Calculations on those unreacted S-H bonds that were held in place (2 per cell) around the step S-H* + HfCl4 → S-HfCl3* + HCl on (2×1)-reconstructed Ge(100) surface with each dimer capped by one SH and one H and all SH on the same side of the row (supercell cross-section 1.3 nm²) with finite-field PBEsol (remark: not checked against measurements; each bond is taken as a local mode) yield a total IR intensity of their stretching modes before the reaction step (electric field normal to the surface) of 0.0 km/mol.
With finite-field PBEsol, we obtain for those unreacted O-H bonds that were held in place (4 per cell) around the step Mg-O-H* + Hf(NMe2)4 → Mg-O-Hf(NMe2)3* + HNMe2 (earlier: MgCp2 binds at O-H and loses Cp as CpH, then H2O replaces the grafted group's Cp with OH, releasing CpH) on Q³ α-cristobalite SiO2(101) surface (4.9 SiOH nm⁻²) (supercell cross-section 1.6 nm²) (remark: not checked against measurements; other bonds also changed, which the equation doesn't show; the product may have lower forms; each bond is taken as a local mode) an integrated molar absorption coefficient summed over their IR stretching bands (after the step, field normal to the surface) of 14 km/mol.